a-SiO₂ with a low mass density, one Ar atom, at rest in the lowest-energy site of one cell, centered 3.35 Å from the nearest atom of the pristine glass, shortest contact Ar–O 3.36 Å by r2SCAN+rVV10 (remark: the glass is a bond-switching model) => harmonic wavenumber ν̃ of the highest-frequency guest mode in a rigid glass matrix 60 cm⁻¹
organosilicate glass (SiCOH) with two methyl groups to three Si (modelled as Si27C18O45H54), one triplet O2 molecule, at one cell's bottleneck, centred 1.75 Å from the nearest atom of the undisturbed glass, closest contact O to H 2.57 Å, at the transition state by r2SCAN+rVV10 (remark: the glass is a bond-switching model; the search can miss sites where the gas takes an electron or reacts; what the saddle joins is unconfirmed; the top is approximate, as no saddle converged) => harmonic wavenumber ν̃ of the highest-frequency guest mode in a rigid glass matrix 1640 cm⁻¹, guest harm. vib. freq. (2nd highest, glass fixed) 150 cm⁻¹, harmonic wavenumber ν̃ of the 3rd highest guest mode in a rigid glass matrix 90 cm⁻¹, guest harm. vib. freq. (4th highest, glass fixed) 60 cm⁻¹, guest harm. vib. freq. (5th highest, glass fixed) 40 cm⁻¹